an isolated pair of neutral Hf and Tl atoms, lowest electronic state found, head-on collision, by centre-of-mass energy by scalar-relativistic ωB97M-V (remark: not checked against measurements; lacks spin-orbit coupling, which matters here) -> apsis of the collision at 1 eV 2.249 angstrom, apsis of the collision at 3 eV 2.093 angstrom, apsis of the collision at 10 eV 1.846 angstrom, apsis of the collision at 30 eV 1.579 angstrom, apsis of the collision at 100 eV 1.274 angstrom
zinc-blende GaAs (F-43m), Ga on As's site next to Se on As's site, charge -1 by r2SCAN meta-GGA (remark: such values missed their lab check; one k-point can split like atoms by about 0.3 eV) -> As 3d EB(defective) − EB(pristine) in the initial-state picture for an atom 3.5 Å from the defect centre -0.26 eV, As 3d BE(defective) − BE(pristine), initial state only, 4-atom mean for the lower-valued of 2 kinds of site at 5.3 Å from the defect centre -0.37 eV, initial-state As 3d core-level binding energy shift relative to the pristine crystal, averaged over 2 atoms at 5.3 Å from the defect center (higher value of 2 inequivalent site types at that distance) -0.04 eV, initial-state As 3d BE shift vs. pristine bulk (one atom at 6.0 Å from the defect center, lower-valued of 2 distinct environments there) -0.37 eV, initial-state As 3d core-level shift (CLS, binding-energy scale) from pristine bulk for one atom in the shell 6.0 Å from the defect center, higher in value of the shell's 2 site classes -0.03 eV
gaseous ScI2(OH), name: hydroxodiiodoscandium by binary-encounter-Bethe (BEB) theory on G0W0 levels//ωB97X-D3(BJ) (remark: not checked against measurements) -> electron-impact total ionization cross section (TICS) at 10 eV 0.100 Å², electron-impact total ionization cross section (TICS) at 12 eV 2.11 Å², electron-impact total ionization cross section (TICS) at 15 eV 5.42 Å², electron-impact total ionization cross section (TICS) at 20 eV 9.53 Å², electron-impact total ionization cross section (TICS) at 30 eV 14.2 Å², electron-impact total ionization cross section (TICS) at 50 eV 16.8 Å²
N₂H₄* → NH₂NH* + H* on Mo(110) already carrying 1.8 × 10¹⁴ CH₂CHCHCH₂/cm², 1.12 nm² cell by harmonic transition-state theory on r²SCAN+rVV10//rev-vdW-DF2 (remark: the same calculation in rev-vdW-DF2 missed its lab check on clean surfaces' barriers; the layer has a lower arrangement that the search missed) -> log10 of the rate constant of the forward reaction in s⁻¹ at 200 °C 9.8, log10 of the rate constant of the forward reaction in s⁻¹ at 300 °C 10.4, log10 of the rate constant of the forward reaction in s⁻¹ at 400 °C 10.8, log₁₀(k_−1/s⁻¹), reverse step, per site with θ = 1 for each reacting adsorbate, T = 300 °C -3.9
Nb₄N₃ (I4/mmm, #139), F bound to the Nb vacancy, the lowest of the inequivalent Nb sites, F next to 5 Nb and 12 N, including the vacancy's formation, F taken from HF with release of H2, removed Nb referred to the pure element by r2SCAN meta-GGA (remark: not checked against measurements) -> heat of solution without zero-point correction 1.23 eV, E_sol (with ZPE) 1.16 eV
gaseous Fe2(acac)3(hfac)2, from the crystal with space group P-1, 2 formula units per primitive cell, an ordered model of a disordered crystal by r²SCAN on an unrelaxed geometry taken from a crystal -> E(S = 7/2) − E(S = 9/2) 79 kJ mol⁻¹, E(S = 3/2) − E(S = 9/2) 186 kJ mol⁻¹, E(S = 5/2) − E(S = 9/2) 188 kJ mol⁻¹, energy of the broken-symmetry S = 1/2 state relative to the S = 9/2 state 189.0 kJ/mol
a (111) superlattice of perovskite BaTiO3 and BaZrO3, 2 and 2 cation planes in turn, stress-free by GGA-PBEsol (remark: not checked against measurements) -> ΔEf w.r.t. 0.5 BaTiO₃ + 0.5 BaZrO₃ (both perovskite) 34.3 meV per formula unit
reaction Al(C2H5)3* → Al(C2H5)2* + C2H5* on Al-terminated γ-TiAl(110) precovered with 3.7 N(CH3)2 per nm², 1.37 nm² cell by harmonic transition-state theory on RPBE//rev-vdW-DF2 (remark: it may split as it lands; the barrier may be far too high, as the path may not begin at the reactant's lowest pose; the layer rearranges into a higher form than its reference, and a lower one may exist; getting through the layer probably has a higher barrier; may be too fast, as any rise to the separated fragments isn't counted; the reactant is unbound in this method, so this means little) -> log10 of the rate constant of the forward reaction in s⁻¹ at 200 °C -7.4, log10 of the rate constant of the forward reaction in s⁻¹ at 300 °C -4.2, log10 of the rate constant of the forward reaction in s⁻¹ at 400 °C -2.0